* TiTaSi4 (Pmma): DFT-LDA heat of formation -0.5 eV per atom